First-principles data

Within rev-vdW-DF2, diethylzinc on clean Cu(100) (undissociated, 0.99 molecules/nm²) is found to have a shortest bond from adsorbate Zn to surface Cu of 2.50 Å.